Task: estimate the PET-OMat-S (machine-learned potential) result for YCo2Ge2 (No. 139).
Answer: wavenumber of the lowest-lying optical phonon at the Brillouin zone centre (negative if imaginary) 139.4 1/cm